Calculated properties

## (110) surface of molybdenum, initially bare, with 1.2 sulfur atoms added per square nanometer, recoil ejection of MoS from the surface, recoil of 10.77 eV along the outward normal given to the entire MoS group with the ligands it shares with neighbours, 10 Mo–Mo and 3 S–Mo bonds to the surface, Mo 1.66 Å beneath the top atom, cell area 0.84 nm², 0 K, one trajectory, leaving fragment counted as the kicked atoms and ligands that stayed on, excluding any that detached
r2SCAN molecular dynamics results
fragment magnetic moment from atomic-sphere integration, t = 173.78 fs: 4.50 μB
fragment magnetic moment from atomic-sphere integration, t = 178.03 fs: 4.51 μB
fragment magnetic moment from atomic-sphere integration, t = 233.24 fs: 4.55 μB

## gas-phase dissociation MgCp(SiH3) → MgCp + SiH3
r2SCAN-D4//ωB97X-D3(BJ) results
remark: not checked against measurements
bond dissociation energy (BDE) at 0 K: 2.43 eV

## NbN (space group P-6m2), Sc on Nb's site, rich limits set by the pure elements or spontaneous vacancies, ignoring other compounds
r²SCAN results
remark: not checked against measurements
dissolution energy of Sc from bulk Sc (Nb-rich): -0.08 eV
dissolution energy of Sc from bulk Sc (N-rich): -2.74 eV

## the reaction SiH3N(CH3)2* → N(CH3)2* + SiH3* on Si-terminated CoSi2(111) precovered with 1.8 PF3 per nm², 1.12 nm² cell
harmonic transition-state theory on rev-vdW-DF2 results
remark: this method missed its lab check on clean surfaces' barriers; a lower path may have been missed; any barrier to entering the layer is left out; may be too fast, as any rise to the separated fragments isn't counted
log10 of the reactive sticking coefficient at 300 °C, neglecting site blocking by the layer: -2.1

## amorphous In-Ga oxide (In:Ga = 1:2), O atom (bonded to 2 In and 1 Ga; 3.13 Å from the defect) at an O vacancy (charge +2; the missing O was bonded to 1 In and 2 Ga; nearest metals Ga at 1.8 Å, In at 2.1 Å, Ga at 2.6 Å, Ga at 3.2 Å and In at 3.3 Å)
r²SCAN results
remark: not checked against measurements; a learned potential made the glass; includes a lasting rearrangement of the glass; without the cell's charged background, about 0.2 eV higher per unit of positive charge; with the core hole its sign may differ
O 1s XPS binding energy shift (initial-state approximation) referenced to the mean of all O sites in the defect-free film: 0.18 eV
initial-state contribution to the O 1s binding energy shift, referenced to the same atom with no defect present: 0.12 eV

## amorphous In-Ga-Zn-O (In:Ga:Zn = 3:2:1), Ga atom (bonded to 4 O; 3.99 Å from the defect) at an O vacancy (charge +2; the missing O was bonded to 2 In, 1 Ga and 1 Zn; nearest metals Ga at 2.0 Å, In at 2.1 Å, Zn at 2.2 Å, In at 2.2 Å and In at 3.4 Å)
LAK on r2SCAN geometries results
remark: such values missed their lab check; a learned potential made the glass
⁷¹Ga QCC (C_Q): 9.9 MHz

## non-crystalline InGaZnO₄ carrying 6.9 OH per nm² of surface, Cl atom (bonded to Ga of the surface; accepting an H bond from O) of reacted TaCl5 (split into Cl4Ta (on In and O) and Cl (on Ga)), surface coverage 0.86 nm⁻²
HSE06 ΔSCF on r2SCAN+rVV10 geometries results
remark: not checked against measurements; one small patch, and a learned potential made the glass; the surface is metastable, as it has a lower form; other products may be lower
Cl 2p3/2 core-level shift vs. the mean of the 5 Cl atoms bonded to Ta in gas-phase TaCl₅: -3.12 eV

## the gas-phase protolysis Ta(CH3)(OH)2Cl2 + H2O → Ta(OH)3Cl2 + CH4
transition-state theory with Eckart tunneling on ωB97M-V//ωB97X-D3(BJ) results
remark: this method missed its lab check on rates
log10(k_∞/k_coll) at 100 °C: -7.0
log10(k_∞/k_coll) at 200 °C: -6.5
log10(k_∞/k_coll) at 300 °C: -6.2
log10(k_∞/k_coll) at 400 °C: -5.9

## bare (010) facet of β-phase Ga₂O₃, band of the skeletal bend at N bonded to two C and two Ga (mixed with the Ga-N stretch of N bonded to two C and two Ga; skeletal bend at Ga bonded to N and three O; one mode per cell) at the reacting site after the step SiMe3(NMe2) → SiMe3* + NMe2*, A_cell = 1.4 nm²
GGA-PBEsol results
remark: not checked against measurements; the product may have lower forms; rough, from few k-points
sum of the two in-plane components of the infrared intensity per cell: 29 km/mol

## W₂C (space group P-31m), Pt-on-W substitution, element-rich limits at μ_i = μ_i(pure element) or where a vacancy formation energy reaches zero, other compounds neglected
r²SCAN results
remark: not checked against measurements
dissolution energy of Pt from bulk Pt (W-rich): 1.32 eV
dissolution energy of Pt from bulk Pt (C-rich): 1.28 eV

## hexagonal InN, vanadium-on-In substitution, charge state +2
GGA-PBEsol results
remark: from a small supercell, whose images affect the defect strongly; the host's gap nearly or wholly closes in this functional
k_stretch(V–N) for the nearest N: 12.2 eV/Å²
k_stretch(V–N) for the 2nd–4th closest N atoms to V: 10.6 eV/Å²

## amorphous As2Se3, reaction Se-Se + H2 → Se-H + H-Se of one molecule with one Se-Se bond, at one 2.36 Å bond picked as typical, with the attacked Se bonded to 1 Se and 1 As, and the leaving Se to 1 Se and 1 As at an angle of 108° to the bond
r2SCAN on r2SCAN+rVV10 geometries results
remark: the same calculation in r2SCAN+rVV10 missed its lab check on reaction energies; a learned potential made the glass
reaction energy relative to the gas-phase molecule and the pristine glass (negative = exothermic): 0.24 eV

## monoclinic HfO₂, Sc-on-Hf substitution neighboring a C-on-O substitution, charge +2, spin 1/2, on the O site with 3 Hf at a mean 2.08 Å, about C1 symmetry, nucleus: Hf with 6 O at 2.07 to 2.20 Å and 1 C at 2.29 Å, 2.29 Å from the atom with the most spin
HSE results
remark: the isotropic part lacks core polarization
¹⁷⁷Hf isotropic hyperfine parameter a_iso: 37.8 MHz
dipolar ¹⁷⁷Hf hyperfine coupling constant T (A∥ = a_iso + 2T): 11.9 MHz

## single strontium atom on free-standing graphene with a divacancy whose 4 rim atoms alternate N, O, N, ..., transition state for permeation through the layer
r2SCAN+rVV10 results
magnitude of z relative to the sheet midplane: 0.23 Å
Bader effective charge of Sr, positive for electron loss: 1.57 e
Hirshfeld spin moment of Sr: 0.00 μB
total spin magnetic moment: 0.0 μB
shortest strontium–nitrogen distance: 2.30 Å
shortest strontium–oxygen distance: 2.39 Å

## HF₂⁻-mediated Ga–O bond scission in the Ga₂O₃ model cluster GaF₂(H₂O)-OGa(OH)₂(H₂O) in water, microsolvated by 3 extra waters, 1 mol/L etchant, metal binds the entering ligand first
LC-ωPBE-D3(BJ)/SMD//B3LYP-D4 results
remark: this method missed its lab check; includes the metal's uptake of water; the metal may hold too few waters; forms with a further bridge, which can be much lower, were left out
complexation free energy at 25 °C (reactant complex minus separated reactants): -15.1 kJ mol⁻¹
ΔG of the first intermediate (bond unbroken, new non-aqua ligand on the metal) vs. separated reactants at 25 °C: -30.5 kJ mol⁻¹

## bare Ir(111), ordered monolayer of the alcohol C18H38O (R-OH → RO* + ½ H2, R = octadecyl), 5.24 molecules per nm², 1 per cell
BEEF-vdW on rev-vdW-DF2 geometries results
remark: not checked against measurements; a thicker slab probably binds a little more strongly
average reaction energy per adsorbate (uncoated surface and gas as reference, negative = favourable): -1.14 eV

## TiC (space group Fm-3m), N bound to the C vacancy
RPBE on rescaled r2SCAN geometries results
remark: not checked against measurements; the lowest interstitial has a host atom off its site, which may take a high barrier to reach; in the undisturbed crystal it would dissolve less, bind to vacancies much more strongly and perhaps move faster
log10 of the vacancy concentration per host atom required to trap 50% of the N at 100 °C: -47.2
log10 of the vacancy concentration per host atom required to trap 50% of the N at 400 °C: -25.7
log10 of the vacancy concentration per host atom required to trap 50% of the N at 800 °C: -15.7

## single Cl atom inserted into amorphous W₄N, in one cell, at the most stable site, with nearby atoms W 2.41, W 2.44, W 2.46, W 2.54, N 2.76, W 2.91, W 2.94 Å away
r²SCAN results
remark: a most stable site has a host atom moved to another place, and a lower one may have been missed; a learned potential made the glass
Bader charge Q_B of chlorine: -0.77 e
estimated chlorine partial volume v_Cl: 14.2 Å^3
displacement of the most displaced host atom (N): 2.85 Å

## hydrogen-covered AlN(000-1), reaction AlCH3(g) + H* → AlH(CH3)* (insertion in a surface bond) at a surface N atom, H on three of every four top atoms, 1.00 nm² cell
rev-vdW-DF2//r2SCAN+rVV10 results
remark: not checked against measurements
reactant adsorption energy (negative if bound): -1.51 eV
relative energy of the product (non-interacting reactants taken as zero): -2.72 eV

## zinc-blende GaP (space group F-43m), Zr on Ga's site, charge -1, spin 1, about Td symmetry, nucleus: P with 4 Ga at 2.35 to 2.37 Å, 4.53 Å from the atom with the most spin, mean of 12 alike
DD-PBE0 on HSE06 geometries results
remark: a mean over unlike nuclei or directions; the isotropic part lacks core polarization
³¹P isotropic hyperfine interaction a_iso: -1.44 MHz
³¹P anisotropic hyperfine coupling constant b (A∥ = a + 2b): 0.59 MHz

## P segregated to the coincidence interface between Cu(111) and N-terminated wurtzite AlN(000-1), A = 0.72 nm² per solute, coincidence lattice of 13:9 surface meshes, azimuthal rotation 13.9°, AlN strained by -2.2% and -2.2%
r²SCAN results
remark: not checked against measurements; an idealized interface, with no sites tried inside the AlN; the cell's two interfaces act on each other across the thin layer; the fracture surfaces are metastable; the conductor would break within itself first; includes a transfer of charge that parted faces wouldn't have
ΔE_seg (free surface) for a solute moving from a bulk Cu substitutional site onto the AlN fracture surface, negative if bound: -3.55 eV

## monoclinic ZrO2 (space group P21/c), C on O's site next to Si on Zr's site, in its lowest form at each charge
DD-r2SCAN results
remark: the supercell may bias an open shell's anisotropy; not checked against measurements
lowest principal elastic dipole moment at charge +3 and E_F = E_v (positive sign: defect expands the lattice): -5.2 eV
intermediate principal value of the force dipole tensor (elastic dipole, positive for dilation of the crystal) in the +3 charge state, E_F at the valence band top: -1.0 eV
most positive principal value of the elastic dipole tensor for charge state +3, Fermi level pinned at the VBM (positive for an expansive defect): 6.3 eV

## amorphous In-Ga-Zn-O (In:Ga:Zn = 4:1:1), O atom (neighbours In at 2.14 Å (which has 5 O), In at 2.20 Å (6 O), In at 2.26 Å (6 O), In at 2.27 Å (5 O); 3.6 Å from the defect) at an O vacancy (charge +2; the missing O was bonded to 3 In; nearest metals In at 2.3 Å, In at 2.4 Å, In at 2.8 Å, In at 3.6 Å and In at 3.6 Å)
LAK ΔSCF on r2SCAN geometries results
remark: not checked against measurements; a learned potential made the glass; includes a lasting rearrangement of the glass; without the cell's charged background, about 0.2 eV higher per unit of positive charge
O 1s BE shift vs. mean O BE of the defect-free film: 0.21 eV

## Mn impurity at the (11-24) symmetric tilt boundary with [1-100] tilt axis in hexagonal close-packed Ru, optimal segregation site, A = 0.65 nm² per solute atom
r²SCAN results
closest Mn-Ru separation at the solute atom: 2.73 Å
Bader charge of the Mn solute: 0.74 e
Hirshfeld spin moment of the Mn solute: 3.70 μB
manganese solute atomic volume from Voronoi analysis: 15.8 Å^3

## N vacancy with 2 H atoms added near the interface between Al₂O₃ and GaN(0001), Al₂O₃/GaN interface 1, gallium-polar (0001) orientation of the GaN, 1.5 Å into the GaN
HSE results
remark: one site in one model
net spin moment, q = -3: 0.00 μB

## initial complex formed between ZrF₄ and H₂O₂ in the gas phase before protolytic cleavage to Zr(OOH)F₃ and HF, spin multiplicity 1
ωB97M-V//ωB97X-D3(BJ) results
remark: not checked against measurements
enthalpy change from the free reactants at 298 K: -67.9 kJ mol⁻¹

## Nb at the coincidence interface of Mo(001) with TiN(001), substituting for Mo 1.2 Å from the interface plane, one solute atom per 0.79 nm², matched at 8:9 surface cells, rotated by 45°, TiN strained by -0.7% and -0.7%
r²SCAN results
remark: not checked against measurements; an idealized interface, with no sites tried inside the TiN
impurity segregation energy with respect to the substitutional position in bulk Mo (negative = attractive): -0.11 eV

## AbBcBbA BcCaCcB to AbBcBbA CaAbAaC sliding transition of a parallel WSi₂N₄ bilayer, compressive normal stress of 4 GPa across the layers, letters run bottom to top, capital letters denote anions
DFT-LDA results
remark: not checked against measurements
fixed lattice constant (a = a_monolayer): 2.885 Å
change in the potential step ΔV = V(vacuum above) − V(vacuum below): -575.0 mV
switchable 2D polarisation (half the magnitude of the change in vertical dipole per unit area): 2.546 pC/m
activation energy for interlayer sliding: 25.88 meV per unit cell
E_barrier/A for interlayer sliding: 3.591 meV/Å²
max. interlayer shear stress: 1077 MPa

## otherwise clean Si(111)-2×2 with adatoms, band of the Ge-H stretch of GeH bonded to three Si (one mode per cell) at the reacting site before the step H* + H* → H2(g) (at an adatom and the nearest rest atom (Si-H and Ge-H)), 1.5 nm² cell
r2SCAN+rVV10 results
harmonic vibrational wavenumber ν̃: 2072 cm⁻¹
band position with Morse anharmonic correction: 1993 cm⁻¹
harmonic frequency with H replaced by D: 1474 cm⁻¹

## (10-16)[1-210] symmetric tilt grain boundary in hcp Ti
r²SCAN results
remark: r2SCAN puts another bulk phase lower
largest interstitial void radius, measured to the nearest nucleus: 2.06 Å

## β-Si₃N₄, Ir interstitial, charge -2, spin 1/2, about C3h symmetry, nucleus: Si with 4 N at 1.73 to 1.75 Å, 3.09 Å from the atom with the most spin, mean of 6 alike
r2SCAN on HSE06 geometries results
remark: this charge is never the stable one
integrated spin magnetization in the atom's Voronoi volume: 0.000 electrons

## amorphous In-Ga-Zn oxide (In:Ga:Zn = 1:3:6), O atom (neighbours Ga at 1.90 Å (which has 3 O), Zn at 1.97 Å (4 O), Zn at 2.09 Å (5 O), Zn at 2.20 Å (4 O); 2.43 Å from the defect) at an O vacancy with one H 2.3 Å away (charge 0; as H on metal; the missing O was bonded to 1 Ga and 2 Zn; the metals nearest to the vacant site are Ga at 1.7 Å, Zn at 1.8 Å, Zn at 2.2 Å, Zn at 2.6 Å and Ga at 3.2 Å)
r²SCAN results
remark: not checked against measurements; a learned potential made the glass; this form is never the stable one in HSE06
¹⁷O isotropic hyperfine coupling constant: -5.5 MHz
smallest-magnitude principal component of the oxygen-17 hyperfine interaction: 1.5 MHz
intermediate-magnitude principal value of the ¹⁷O hyperfine tensor: 2.0 MHz
largest-magnitude ¹⁷O A-tensor principal component: -19.9 MHz